(110) surface of silicon with every outermost atom terminated by a single hydrogen atom, etch step (*Si)SiH3 + H(g) → *Si• + SiH4(g) (H• breaking the last Si-Si back bond; once the site has reacted with 2 H2), 1.25 nm² surface cell by r²SCAN+rVV10 (remark: may include the relief of strain in an etched pit) → zero-point energy correction to the reaction energy from separated reactants to separated products 0.13 eV